TASK run on AgSnGaF6 (space group P3) (remark: doubtful) finished: mean electron mass = 0.95 m_e
DFT-r2SCAN run on GaAlNAs (space group Cc, monoclinic) finished: mean electron mass = 0.14 m_e
DFT-PBEsol run on LiSc2TaO6 (space group P2_1/c, monoclinic) finished: mean electron mass = 1.56 m_e
AM05 run on Rb2NaAgTiSe4 (space group C222) finished: mean electron mass = 1.28 m_e
MGGAC run on Sn2HfSiO8 (space group C2/m) finished: mean electron mass = 0.34 m_e
WC run on Ba3Pb2SnS6 (space group C2, monoclinic) finished: mean electron mass = 0.37 m_e
DFT-PBEsol run on Cs2MgCdAs2 (space group P-4m2, tetragonal) finished: mean electron mass = 0.16 m_e
DFT-PBEsol run on RbScMnCl6 (space group P312, trigonal) (remark: doubtful) finished: mean electron mass = 4.74 m_e
DFT-PBEsol run on In2GaAl2N5 (space group R3m, rhombohedral) finished: mean electron mass = 0.13 m_e
DFT-PBEsol run on Ba6MoWO12 (space group R-3, rhombohedral) (remark: doubtful) finished: mean electron mass = 1.57 m_e
DFT-r2SCAN run on Cu2ZnCl4 (space group P-42m, tetragonal) finished: mean electron mass = 0.36 m_e
DFT-r2SCAN run on Al5N2P3 (space group Imm2, orthorhombic) finished: mean electron mass = 0.41 m_e
DFT-r2SCAN run on In2Al5P4As3 (space group R3m) finished: mean electron mass = 0.35 m_e
DFT (LDA) run on YSc2AlO6 (space group R3) (remark: doubtful) finished: mean electron mass = 2.00 m_e
vdW-DF3-opt2 run on Ba2CdH6 (space group Fm-3m) finished: mean electron mass = 0.38 m_e
DFT-PBEsol run on LaSH (space group P-6m2) finished: mean electron mass = 0.37 m_e
DFT-r2SCAN run on SrCaF2Br2 (space group P-1, triclinic) finished: mean electron mass = 0.41 m_e
DFT-HSE06 run on PtSiO3 (space group C2/m, monoclinic) finished: mean electron mass = 1.04 m_e
GLLB-SC run on HgPbS2 (space group P-4m2, tetragonal) finished: mean electron mass = 0.31 m_e
DFT-r2SCAN run on Ag2CuPS4 (space group I-4, tetragonal) finished: mean electron mass = 0.23 m_e
DFT-r2SCAN run on tribarium silicate (space group P-43m, cubic) finished: mean electron mass = 0.43 m_e
SCAN+rVV10 run on HfPtSi (space group F-43m) finished: mean electron mass = 1.08 m_e
optB88-vdW run on Ca3BrCl5 (space group Amm2) finished: mean electron mass = 0.95 m_e
HISS+SOC run on Mg2Hg2ZnS5 (space group R3m, rhombohedral) finished: mean electron mass = 0.20 m_e